With r²SCAN, we obtain for Pb5SSe4 [R3m] a computed E_gap of 1.07 eV.